Calculated properties

| Crystal | Symmetry | System | Functional | Remark | Result |
|---|---|---|---|---|---|
| amorphous In-Zn oxide (In:Zn = 2:1) | - | O atom (bonded to 1 In and 3 Zn; 3.95 Å from the defect) at interstitial H (charge +1; as a hydroxyl; nearest metals Zn at 2.4 Å, In at 2.8 Å, In at 2.8 Å, In at 2.9 Å and In at 3.2 Å) | LAK on r2SCAN geometries | such values missed their lab check; a learned potential made the glass | ¹⁷O quadrupole coupling C_Q (eQV_zz/h) -1.54 MHz |
| β-Ga₂O₃(010), hydroxylated, terminal OH 5.8 nm⁻², bridging OH 5.8 nm⁻² | - | reaction O-GaMe2* + H2O2 → O-GaMe(OMe)* + H2O (oxidant's insertion; following O-H* + GaMe3 → O-GaMe2* + CH4; the grafted Ga is bonded to one O and one OH of the surface), lateral cell area of 1.37 nm² | transition-state theory on ωB97M-V//r2SCAN+rVV10 | not checked against measurements | decadic logarithm of the rate per available site in 1/s, from the gas phase over the barrier, at 1 Torr and 200 °C -7.0; decadic logarithm of the rate per available site in 1/s, from the gas phase over the barrier, at 1 Torr and 300 °C -5.7; decadic logarithm of the rate per available site in 1/s, from the gas phase over the barrier, at 1 Torr and 400 °C -4.7; base-10 logarithm of the rate constant (s⁻¹) at 100 °C, with the adsorbed state as the initial state -9.8; base-10 logarithm of the rate constant (s⁻¹) at 200 °C, with the adsorbed state as the initial state -5.0; base-10 logarithm of the rate constant (s⁻¹) at 300 °C, with the adsorbed state as the initial state -1.9 |
| Σ9 (114)/[1-10] symmetric tilt grain boundary in face-centred cubic Cu | - | 54-site bicrystal supercell, smallest width 2.5 Å, 12 Å between boundaries, stretched along the boundary normal at 0 K with lateral dimensions fixed, 450 eV energy cutoff | DFT-r2SCAN | a lower structure of the boundary may exist; the cell's two boundaries interact; a rearranged structure's, as its atoms slid first | σ̄_lat at peak normal stress, tension positive 10.8 GPa; shear stress on the boundary plane at the highest normal stress 0.5 GPa |
| gaseous SnCl4(NMe3) | - | name: tetrachloro(trimethylamine)tin | binary-encounter-Bethe (BEB) theory on G0W0 levels//ωB97X-D3(BJ) | not checked against measurements | electron energy at the peak of the ionisation cross section 70 eV |
| ordered Mg₀.₇₅Cd₀.₂₅Te | P-43m | La substituting for Mg, atomically ordered alloy, each species in equilibrium with its pure elemental phase | DFT-HSE06 | a hybrid suits this metal reservoir poorly; not checked against measurements | defect formation energy E^f for a mid-gap Fermi level -0.76 eV; equilibrium charge state for a mid-gap Fermi level 1 e; formation energy E_f of the defect with charge +1 for a Fermi level at the top of the valence band -2.13 eV |
| α-cristobalite SiO₂(101) surface with 4.9 single silanol groups per nm² | - | band of the O-H stretch of weakly hydrogen-bonded OH bonded to Si (one mode per cell) at the reacting site after the step O-H* + SiH2I2 → O-SiH2I* + HI, A_cell = 1.6 nm² | rev-vdW-DF2 | such values missed their lab check in r2SCAN+rVV10; the product may have lower forms | harm. freq. 3542 1/cm |
| otherwise uncovered germanium (001) surface with 2×1 periodicity | - | reaction SbH* → Sb* + H* (decomposition of an adsorbed fragment; the group's H moves to a surface Ge atom that is three or more bonds from its site) bridging neighbouring atoms of two dimers in one row (Ge and Ge), lateral cell area of 2.56 nm² | HSE06-D3(BJ)//r2SCAN+rVV10 | not checked against measurements | reaction energy -0.34 eV |
| Sn(NMe2)4 adsorbed on a free monolayer of WSe2 | - | coverage 0.66 per nm², intact | r2SCAN+rVV10 | - | adsorbate charge state from Bader charge analysis (net charge, electron gain negative) -0.01 e; adsorption-induced vacuum level shift -0.33 eV |
| acid dissociation [Mg(C₂HO₄)(H₂O)₄]⁺ ⇌ [Mg(C₂O₄)(H₂O)₄] + H⁺ in water | - | ligand, in any protonation state: oxalate | ωB97M-V/SMD//B3LYP-D4 with 12 explicit outer waters | this method missed its lab check; the method's mean absolute error on like measurements is 1.6 log units | acidity constant pK_a at 25 °C -1.3; ΔrG° at 25 °C -7.3 kJ/mol |
| wurtzite AlN | P63mc | B on Al's site next to O on N's site, charge 0, Cs symmetry | RPBE at r2SCAN's lattice | - | mean B–N distance (defect B to 3 N neighbours) 1.591 Å; mean O–Al distance (defect O to 3 Al neighbours) 1.833 Å |
| the reaction CH3OH* + Cl* → CH3O* + HCl* on Rh(211) precovered with 5.6 Cl per nm² | - | 1.07 nm² cell | RPBE//rev-vdW-DF2 | not checked against measurements | ΔrE for separately adsorbed species 0.73 eV |
| monoclinic HfO2 | P21/c | Os on Hf's site, charge +2, spin 1, about C1 symmetry | r2SCAN on HSE06 geometries | - | total net spin on hafnium atoms 0.03 electrons; total net spin on oxygen atoms 0.71 electrons; total net spin on osmium atoms 1.27 electrons |
| baddeleyite (zirconium oxide) | - | Ti substituting for Zr next to an O vacancy, charge -1, spin 1/2, on the O site with 3 Zr at a mean 2.09 Å, about C1 symmetry, nucleus: O with 3 Zr at 2.11 to 2.22 Å and 1 Ti at 2.22 Å, 2.22 Å from the atom with the most spin | PBEsol on HSE06 geometries | - | ¹⁷O hyperfine coupling (Axx + Ayy + Azz)/3 0.89 MHz; ¹⁷O anisotropic hfi parameter (A∥ − a)/2 -2.73 MHz; ¹⁷O NQCC -0.78 MHz; net spin within the atom's Voronoi cell 0.025 electrons |
| vitreous GeSe₂ | - | one Cl2 molecule, energetically preferred site in one glass model, centered 3.25 Å from the nearest atom of the unperturbed network, closest approach Cl–Se at 2.69 Å | r2SCAN on r2SCAN+rVV10 geometries | not checked against measurements; a learned potential made the glass; for the intact gas, which may also react with the glass; the gas is partly an ion, which semilocal DFT favours | E_sol (vs. free gas, < 0 if bound) -0.30 eV |
| bare Ta(110) surface | - | N atom (in N2; bonded to N, and to 3 Ta of the surface; one of 2 alike) of reacted N2O (split into N2 (on Ta) and O (on Ta)), adsorbed at a surface density of 0.81 × 10¹⁴ per cm² | PBEsol ΔSCF on r2SCAN+rVV10 geometries | not checked against measurements; other products may be lower | N 1s XPS BE shift (ref. N bonded to N in N₂O gas, adsorbate-free surface WF added) -5.27 eV |
| γ-polytype InSe (R3m) where Ge occupies 3.12% of the In sites, dopant density 5.3 × 10²⁰ cm⁻³ | - | bulk layered material, dopants in the neutral charge state, periodically repeated, on the site beside 3 Se and 1 In above the midplane of its layer (along z), pristine-host r2SCAN+rVV10 cell, 3m point symmetry, without SOC | LAK on r2SCAN+rVV10 geometries | not checked against measurements; another form is close in energy, and other methods may prefer it; one dopant per cell can't show mixed charge states | number of delocalized host-band carriers per dopant atom 0.00 |